Simulation summary

According to r²SCAN, CaPd4Si3 (P4/mmm) has a Si–Si nearest-neighbor distance of 2.39 angstrom, a nearest-neighbour bond length d(Pd–Si) of 2.43 angstrom and a nearest-neighbour bond length d(Ca–Si) of 3.14 angstrom.
At the r²SCAN level, Co2Ni4Cu (R-3m) shows a nearest-neighbour bond length d(Co–Ni) of 2.46 angstrom, a Cu–Cu nearest-neighbor distance of 2.46 angstrom and a Ni–Ni nearest-neighbor distance of 2.46 angstrom.
According to r²SCAN, B2OsYb (Pnma) has a B–B nearest-neighbor distance of 1.81 angstrom, a nearest-neighbour bond length d(Os–B) of 2.23 angstrom and a nearest-neighbour bond length d(Yb–B) of 2.58 angstrom.
At the r²SCAN level, Sr2Pd2Si (C2/c) shows a nearest-neighbour bond length d(Pd–Si) of 2.51 angstrom and a nearest-neighbour bond length d(Sr–Pd) of 3.14 angstrom.
According to r²SCAN, Ga3Na3O8Pd (R-3m) has a nearest-neighbour bond length d(Ga–O) of 2.01 angstrom, a nearest-neighbour bond length d(Pd–O) of 2.01 angstrom and a nearest-neighbour bond length d(Na–O) of 2.37 angstrom.
At the r²SCAN level, AuRh2Zn3 (P4/mmm) shows a nearest-neighbour bond length d(Rh–Zn) of 2.56 angstrom and a nearest-neighbour bond length d(Au–Zn) of 2.72 angstrom.
According to r²SCAN+rVV10, C11H13CuNO6 (P21) has a nearest-neighbour bond length d(H–O) of 0.97 angstrom, a nearest-neighbour bond length d(N–H) of 1.03 angstrom, a nearest-neighbour bond length d(H–C) of 1.08 angstrom, a nearest-neighbour bond length d(C–O) of 1.23 angstrom, a C–C nearest-neighbor distance of 1.39 angstrom and a nearest-neighbour bond length d(Cu–O) of 1.93 angstrom.
At the r²SCAN+rVV10 level, C10H10O12Zn2 (P21/c) shows a nearest-neighbour bond length d(H–O) of 0.98 angstrom, a nearest-neighbour bond length d(H–C) of 1.08 angstrom, a nearest-neighbour bond length d(C–O) of 1.25 angstrom, a C–C nearest-neighbor distance of 1.39 angstrom and a nearest-neighbour bond length d(Zn–O) of 1.96 angstrom.
According to r²SCAN, LiNp4O12 (P-1) has a nearest-neighbour bond length d(Np–O) of 1.86 angstrom and a nearest-neighbour bond length d(Li–O) of 2.10 angstrom.
According to r²SCAN, NbMnPt6 (P4/mmm) has a nearest-neighbour bond length d(Nb–Pt) of 2.77 angstrom, a Pt–Pt nearest-neighbor distance of 2.77 angstrom and a nearest-neighbour bond length d(Mn–Pt) of 2.80 angstrom.
According to r²SCAN, AuPt2Sr4 (R-3m) has a nearest-neighbour bond length d(Sr–Pt) of 3.18 angstrom and a nearest-neighbour bond length d(Sr–Au) of 3.21 angstrom.
At the r²SCAN level, NaO6PdTe (P-31c) shows a nearest-neighbour bond length d(Te–O) of 1.94 angstrom, a nearest-neighbour bond length d(Pd–O) of 1.98 angstrom and a nearest-neighbour bond length d(Na–O) of 2.39 angstrom.